1. amorphous In-Ga-Zn oxide (In:Ga:Zn = 1:3:2), Ga atom (neighbours O at 1.78, 1.82, 1.86 and 1.88 Å; nearest metal Ga at 3.07 Å; 2.3 Å from the defect) at interstitial H (charge +1; as a hydroxyl; nearest metals Ga at 2.3 Å, Zn at 2.4 Å, Zn at 2.7 Å, Zn at 2.7 Å and Ga at 3.2 Å): r²SCAN (remark: such values missed their lab check; a learned potential made the glass) quadrupole coupling C_Q of ⁷¹Ga -15.2 MHz, field-gradient asymmetry η 0.74
2. low-density amorphous structure of InGaZnO4 at 5.24 grams per cubic centimetre, Zn atom (bonded to 4 O; 3.26 Å from the defect) at an O vacancy (charge 0; the missing O was bonded to 2 In and 1 Zn; nearest metals In at 1.6 Å, In at 1.7 Å, Zn at 2.2 Å, Ga at 3.2 Å and Zn at 3.3 Å): HSE06 on r2SCAN geometries (remark: such values missed their lab check; a learned potential made the glass) quadrupole coupling C_Q of ⁶⁷Zn 27.2 MHz
3. decomposition of adsorbed SiFI to adsorbed SiI and adsorbed F on the silicon-terminated (10-11) face of hexagonal MoSi2: RPBE//rev-vdW-DF2 (remark: the surface itself rearranges) activation barrier from the adsorbed reactant 0.41 eV
4. one gold atom on an unsupported 1H-MoSe2 monolayer with two neighbouring columns of selenium removed: rev-vdW-DF2 on r2SCAN+rVV10 geometries (remark: the same calculation in r2SCAN+rVV10 missed its lab check) binding energy (at its deepest site, against the free atom, positive if bound) 3.01 eV, energy relative to the free atom (at the transition state for passing through) -0.93 eV, energy relative to an adatom on the pristine sheet (at its deepest site) -2.07 eV, energy relative to an adatom on the pristine sheet (at the transition state for passing through) 0.01 eV
5. bixbyite In2O3 in Ia-3, N on O's site next to a vacancy of In, in its lowest form at each charge: HSE (remark: not checked against measurements) lowest principal value of the elastic dipole (positive if it expands the crystal) (charge +2, Fermi level at the valence band top) 2.6 eV, middle principal value of the elastic dipole (positive if it expands the crystal) (charge +2, Fermi level at the valence band top) 5.3 eV, highest principal value of the elastic dipole (positive if it expands the crystal) (charge +2, Fermi level at the valence band top) 6.5 eV
6. RhSi (rhodium silicide) in P213, cubic, native Si interstitial: RPBE + dilute-defect thermodynamics (remark: not checked against measurements; a host atom left its site as it relaxed; may not be converged with the cell's size) effective formation energy at low temperature (stoichiometric crystal) 4.53 eV
7. pair of neutral Te and Hf atoms in vacuum, lowest electronic state found, unrestricted calculation: scalar-relativistic r2SCAN (remark: spin-contaminated, so the true ground state's may differ) net number of unpaired spins (2.2 Å apart) 0.00, net number of unpaired spins (2.4 Å apart) 0.00
8. monoclinic gallium oxide, C atom occupying an O lattice site, charge +4, at a 4-fold site of Ga and a 3-fold site of O, C1 symmetry, local vibrational mode: the 2nd highest of 3 found about its light atoms: r²SCAN (remark: its lab check passed, but had no case like this; further local modes may be missing) harmonic wavenumber 1428 cm-1, harmonic wavenumber (80-site cell, one k-point) 1487 cm-1, harmonic wavenumber (¹³C in place of ¹²C at the defect's C) 1387 cm-1, harmonic wavenumber (¹⁸O in place of ¹⁶O at an O 1.30 Å from the defect's C) 1416 cm-1
9. (0001)-oriented α-Al2O3 with its surface hydroxylated to 15.3 bridging OH per nm², C atom (in C2H6Al; bonded to 3 H and Al; one of 2 alike) of the adsorbed product of the step O-SiMe3* + AlMe3 → O-AlMe2* + SiMe4 (earlier: SiMe3(NMe2) binds at O-H and loses NMe2 as HNMe2), surface coverage 0.73 nm⁻²: PBEsol ΔSCF on r2SCAN+rVV10 geometries (remark: its lab check passed, but had no case like this; the product may have lower forms) core-level C 1s binding energy (from the vacuum level of the adsorbate-free surface, calibrated to one measured line) 287.71 eV
10. Hf(NEt2)4 adsorbed on hydroxylated monoclinic ZrO2(-111), with 4.5 bridging OH per nm², coverage 0.56 per nm², intact: r2SCAN+rVV10 (remark: at best metastable, as a reacted form is lower in r2SCAN+rVV10) deformation energy of the surface 0.59 eV, deformation energy of the adsorbate 1.97 eV, interaction energy of the deformed adsorbate and surface -4.34 eV, nonlocal dispersion term of the adsorption energy -1.27 eV
11. reactant-side complex (HfCl4 + SiH3OH → Hf(OSiH3)Cl3 + HCl, gas phase), singlet; second reactant: a molecular model of a lone silanol, in its smallest model; surface modeled: silica: PBE0-D3(BJ)//ωB97X-D3(BJ) (remark: not checked against measurements) enthalpy at 298 K relative to the separated reactants -63.4 kJ/mol
12. amorphous Al2O3 on amorphous In3GaZn2O8, model's 26 Al atoms bonded to five O in the amorphous Al2O3 in a stack: PBEsol on HSE06 geometries (remark: atoms' shifts narrowly missed their lab check; one small model of the interface; the frozen core made Al's shifts 12% off in test molecules) mean initial-state Al 2p binding-energy shift (relative to the mean line inside the amorphous Al2O3) 0.09 eV, lowest initial-state Al 2p binding-energy shift (relative to the mean line inside the amorphous Al2O3) -0.81 eV, highest initial-state Al 2p binding-energy shift (relative to the mean line inside the amorphous Al2O3) 0.77 eV
13. H⁻ + NF2⁺ ion-pair channel of gas-phase NHF2 under electron impact: PBE0-D3(BJ)//ωB97X-D3(BJ) (remark: not checked against measurements) thermochemical threshold energy at 0 K 14.03 eV
14. TiCl4 on an unpassivated rutile SnO2(110) surface, coverage 0.78 × 10¹⁴ cm⁻², molecular state: RPA@PBEsol//r2SCAN+rVV10 (remark: not checked against measurements; partly dissociated, with a bond stretched by over 18%; depends on the slab's thickness; at best metastable, as a reacted form is lower in r2SCAN+rVV10) adsorption energy (negative if bound) -1.82 eV
15. pristine W(110), Al atom (in C2H6Al; bonded to 2 C, and to 4 W of the surface) of the adsorbed product of the step AlMe3 → AlMe2* + Me*, surface coverage 0.88 nm⁻²: RPBE ΔSCF on r2SCAN+rVV10 geometries (remark: its lab check passed, but had no case like this; its calibration, in a metal, may not carry over; the product may have lower forms) core-level Al 2p3/2 binding energy (from the Fermi level, calibrated to one measured line) 72.25 eV
16. bulk solid GaF3 in R-3c, etch reaction GaF3(s) + 3 HCl(g) → GaCl3(g) + 3 HF(g): rev-vdW-DF2//r2SCAN+rVV10 (remark: only r2SCAN+rVV10 has a lab check's verdict) overall reaction energy per atom removed 1.10 eV